Compound; Space group; Case; Functional; Remark; Result
CoSb2-type IrN2; -; -; r²SCAN; -; volume 9.3 Å³ per atom
WGe; No. 129; -; r²SCAN; -; bulk modulus 215 GPa
CrRhPd6; P4/mmm; -; LDA; doubtful; "density of states within about 0.4 eV of the Fermi level 1.487 states/eV per atom; largest spin moment on one atom 2.563 μB"
Ni3IrCa2P4; No. 115; -; SG4; -; density of states within about 0.2 eV of the Fermi level 0.584 states/eV per atom
Au2AgCsSe2; No. 12; -; PBEsol; doubtful; mean electron mass 0.40 electron masses
VCu3; Fm-3m; -; WC; -; "density of states within about 0.2 eV of the Fermi level 0.559 states/eV per atom; mean Fermi velocity 2.766 10⁵ m/s"
Ga7InSe5S3; No. 156; under 4.5 GPa pressure; HSE06+D3; -; volume 21.7 Å³ per atom
hexagonal InGaO3; P63/mmc; +2.25% shear strain between [11-20] and [0001]; PET-OMAD-S (machine-learned potential); -; "energy relative to the unstrained cell 1.631 meV/atom; shear stress 2.017 GPa"
RuCo3Ni3; R3m; +2.25% biaxial strain in the (0001) plane, other dimensions held; r²SCAN; doubtful: the average over energy may be far from the value at the Fermi level itself, and can even change the other way; density of states within about 0.2 eV of the Fermi level 1.139 states/eV per atom
NaLiGeTeO6; R3; +2% biaxial strain in the (0001) plane, other dimensions held; evGW0@r2SCAN; -; calculated band gap 6.08 eV
C4H2N10O7; Pc; at 3 GPa; HSE06+D3(BJ); doubtful: the cell isn't fully relaxed; calculated band gap 3.41 eV
Al5GaInSb7; No. 160; -; HSE06; -; "density 4.622 g/cm³; mean distance to the nearest neighbour 2.677 Å; lattice constant a 4.396 Å; lattice constant c 75.45 Å; mean distance from the Sb site to its 4 nearest neighbours 2.694 Å"
MnInAsSe; R3m; -; PBEsol; not the ground state; energy of formation -0.16 eV per atom
Mg2Pb3GeSn2Se8; No. 12; -; HSE06; -; calculated smallest direct gap 0.464 eV
MgZr2Pt9; P4/mmm; +2% biaxial strain in the (110) plane, other dimensions held; HSE06; -; "density of states within about 0.4 eV of the Fermi level 0.458 states/eV per atom; energy relative to the unstrained cell 19.63 meV/atom; mean in-plane stress, positive in tension 9.424 GPa"
VTe5; No. 63; -; r²SCAN; -; net moment 0.17 μB per atom